Simulation summary

crystal & system & functional & remark & result \\
\hline
dissociation step *SiF(CH$_{3}$)$_{3}$ → *SiF(CH$_{3}$)$_{2}$ + *CH$_{3}$ on the (110) facet of W & - & r2SCAN+rVV10//rev-vdW-DF2 & not checked against measurements & reaction energy (each species adsorbed separately) -1.35 eV \\
dissociation step *OC(O)CC(O)O → *CC(O)O + *CO$_{2}$ on the (111) facet of Pt & - & optB88-vdW//rev-vdW-DF2 & not checked against measurements & reaction energy (each species adsorbed separately) -0.88 eV \\
fluorinated β-Ga2O3(010), with 11.6 F per nm² & ligand transfer F* + SiBr(CH3)3 → Br* + SiF(CH3)3, which hands Br to a top Ga atom (originally bonded to 3 F and 2 O), 1.37 nm² cell & r2SCAN+rVV10 & not checked against measurements; the ligand ends on another atom; the surface is metastable, as it has a lower form & reaction energy (from the separated reactants to the separated products) -0.89 eV; desorption energy of the gaseous product 0.58 eV \\
the reaction CC(O)CC(CF3)O* → CCCC(CF3)O* + O* on Al/Cu-terminated θ-CuAl2(101) & - & optB88-vdW//rev-vdW-DF2 & not checked against measurements; the surface itself rearranges & reaction energy (each species adsorbed separately) -0.88 eV \\
2×1-reconstructed 3C-SiC(001) surface, otherwise fully H-terminated & reaction BH2* → BH* + H* (decomposition of an adsorbed fragment; the group's H moves to a surface Si atom that is bonded to its site) at the two atoms of one dimer (Si-BH2 and bare Si), 1.52 nm² cell & RPBE//r2SCAN+rVV10 & not checked against measurements; other bonds change too; the surface rearranged as it relaxed & reaction energy -0.10 eV \\
reaction Al(iPr-amd)Cl* → Al(iPr-amd)* + Cl* on Al-terminated NiAl(100) & iPr-amd: N,N'-diisopropylacetamidinate & r2SCAN+rVV10//rev-vdW-DF2 & this method puts whole depositions too far uphill & reaction energy (each species adsorbed separately) 0.07 eV \\
elementary reaction SiH$_{2}$I$_{2}$* → SiHI$_{2}$* + H* on the Si-terminated (111) surface of C54-phase TiSi$_{2}$ at a preadsorbed I coverage of 5.9 nm⁻² & 1.36 nm² cell & rev-vdW-DF2 & not checked against measurements; the surface itself rearranges; the layer rearranges into a higher form than its reference, and a lower one may exist; the layer has a lower arrangement that the search missed & reaction energy (each species adsorbed separately) -0.07 eV \\
GaN(0001) with 75% of the surface Ga atoms terminated by OH and 25% by H$_{2}$O & etch step *Ga + *OH + HBr(g) → *Ga-Br + H2O(g) (HBr turning OH into H2O), 1.05 nm² cell & HSE06-D3(BJ)//r2SCAN+rVV10 & not checked against measurements; other bonds change too; the polar slab has an unscreened field; the surface is metastable, as it has a lower form & reaction energy (from the separated reactants to the separated products) -0.65 eV; reaction energy (from the separated reactants to the adsorbed products, before desorption) -0.78 eV \\
surface step CCHCHCHCC* + O* → CCCHCHCC* + OH* on the (100) face of iridium & - & optB88-vdW//rev-vdW-DF2 & not checked against measurements & reaction energy (each species adsorbed separately) -0.35 eV \\
a-HfSiO$_{4}$ & reaction Si-O + HCl → Si-Cl + H-O of one molecule with one Si-O bond, at one 1.65 Å bond picked as typical, with the attacked Si bonded to 4 O, and the leaving O to 1 Si and 2 Hf at angles of 95° and 127° to the bond & PBE0-D3(BJ) on r2SCAN+rVV10 geometries & the same calculation in r2SCAN+rVV10 missed its lab check on reaction energies; a learned potential made the glass; other bonds change too; the search is unsure in glasses with a metal; the molecule splits at another bond first & reaction energy (from the free gas and the empty glass, negative if favourable) 1.02 eV \\
NiSi(010) surface step CH$_{3}$CHCH$_{3}$(ad) → CH$_{3}$CCH$_{3}$(ad) + H(ad) (Ni/Si-terminated, cell edges b < a < c) & - & rev-vdW-DF2 & not checked against measurements & reaction energy (each species adsorbed separately) -0.02 eV \\
decomposition of surface-bound CH$_{2}$CHCH to surface-bound C$_{2}$H$_{2}$ and CH$_{2}$ on aluminum-terminated Ni$_{2}$Al$_{3}$(10$\bar{1}$1) & - & rev-vdW-DF2 & not checked against measurements & reaction energy (each species adsorbed separately) -0.35 eV \\
a-Si$_{4}$O$_{5}$N$_{2}$ & reaction Si-N + HCl → Si-Cl + H-N of one molecule with one Si-N bond, at one 1.73 Å bond picked as typical, with the attacked Si bonded to 2 O and 2 N, and the leaving N to 3 Si at angles of 107° and 129° to the bond & rev-vdW-DF2 on r2SCAN+rVV10 geometries & the same calculation in r2SCAN+rVV10 missed its lab check on reaction energies; a learned potential made the glass; the attacked bond doesn't fully break & reaction energy (from the free gas and the empty glass, negative if favourable) 1.22 eV \\
the reaction CF2C(O)CHC(CF)O* → CC(O)CHC(CF2)O* + F* on Al/Cu-terminated η2-CuAl(001) (axes b < c < a) & - & RPBE//rev-vdW-DF2 & not checked against measurements & reaction energy (each species adsorbed separately) -2.77 eV \\
bare zinc-blende ZnS(110) & etch step *SH + *SH → *S + H2S(g) (H2S forming from SH and a neighbouring SH; once the site has reacted with 2 HBr), 1.22 nm² cell & RPBE//r2SCAN+rVV10 & not checked against measurements; other bonds change too; the initial surface may have a lower form & reaction energy (to the separated products, at the best site found) 0.11 eV \\
Si0.5Ge0.5(100)-(2×1), with one H on each dimer atom & etch step (*Ge)GeH3 + *Ge-H → *Ge + *Ge + GeH4(g) (GeH4 leaving, with a neighbour's H; once the site has reacted with 2 H2), 1.22 nm² cell & HSE06-D3(BJ)//r2SCAN+rVV10 & not checked against measurements; may include the relief of strain in an etched pit; one random arrangement of the alloy & reaction energy (to the adsorbed products, before desorption) 1.23 eV \\
(chd)Rh* + O* -> Rh* + cyclo[CH(O)CHCH$_{2}$CH$_{2}$CHCH]* on rhodium(100) & chd: 1,3-cyclohexadiene & optB88-vdW//rev-vdW-DF2 & this method puts whole depositions too far uphill & reaction energy (each species adsorbed separately) 0.49 eV \\
amorphous LaAlO3 & reaction Al-O + H2O → Al-OH + H-O of one molecule with one Al-O bond, lowest found in a search over such bonds & PBE0-D3(BJ) on r2SCAN+rVV10 geometries & the same calculation in r2SCAN+rVV10 missed its lab check on reaction energies; a learned potential made the glass; the search is unsure in glasses with a metal; the attacked bond doesn't fully break; the energy may include a settling of the glass & reaction energy (from the free gas and the empty glass, negative if favourable) -1.66 eV \\
a-ZrO$_{2}$ & reaction Zr-O + HBr → Zr-Br + H-O of one molecule with one Zr-O bond, at one 2.18 Å bond picked as typical, with the attacked Zr bonded to 7 O, and the leaving O to 3 Zr at angles of 102° and 103° to the bond & r2SCAN+rVV10 & this method missed its lab check on reaction energies; a learned potential made the glass; other bonds change too; the search is unsure in glasses with a metal; the attacked bond doesn't fully break & reaction energy (from the free gas and the empty glass, negative if favourable) 1.58 eV \\
amorphous InGaZnO$_{4}$ surface bearing 6.9 OH groups per nm² & reaction O-H* + O-SiH2I* → (O)2SiH2* + HI (later ligand exchange; following O-H* + SiH2I2 → O-SiH2I* + HI; the grafted Si is bonded to one O of the surface), 1.16 nm² cell & RPBE//r2SCAN+rVV10 & not checked against measurements; one patch of a glass that a learned potential made & reaction energy (to the separated products) 0.00 eV; reaction energy (to the adsorbed products, before desorption) 0.01 eV; desorption energy of the gaseous product -0.02 eV \\
reaction ZrBr4* + Al* → ZrBr3* + AlBr* on Al-terminated D023-ZrAl3(110) & - & rev-vdW-DF2 & this method puts whole depositions too far uphill & reaction energy (each species adsorbed separately) 0.71 eV \\
the reaction HfF3* → HfF2* + F* on Hf/N-terminated HfN(100) & - & r2SCAN+rVV10//rev-vdW-DF2 & this method puts whole depositions too far uphill & reaction energy (each species adsorbed separately) 0.23 eV \\
hydroxylated α-Al2O3(0001), with 15.3 bridging OH per nm² & reaction O-H* + O-SiH(NMe2)2* → (O)2SiH(NMe2)* + HNMe2 (later ligand exchange; following O-H* + SiH(NMe2)3 → O-SiH(NMe2)2* + HNMe2; the grafted Si is bonded to one O of the surface), 1.37 nm² cell & rev-vdW-DF2//r2SCAN+rVV10 & not checked against measurements; other bonds change too & reaction energy (to the separated products) 0.61 eV \\
reaction HCl* → Cl* + H* on Ru/Si-terminated CsCl-type RuSi(110) precovered with 3.1 Cl per nm² & 0.97 nm² cell & rev-vdW-DF2 & not checked against measurements; an adsorbed state may be short-lived & reaction energy (each species adsorbed separately) -0.95 eV \\